First-principles data

[r²SCAN] MgRhH in P4/mmm: average volume per atom = 11.0 A^3/atom